Crystal  Symmetry  Case  Functional  Result
Tl2HgSiSe4  I-42m  +3% equibiaxial strain in (100), other strain components zero  HSE06  calculated minimum direct band gap 1.648 eV; energy relative to the unstrained structure 9.867 meV per atom; mean in-plane stress σ_∥ (positive = tensile) 1.758 GPa
Sr6SeSTe4  C2/m  -  HSE06  calculated minimum direct band gap 2.649 eV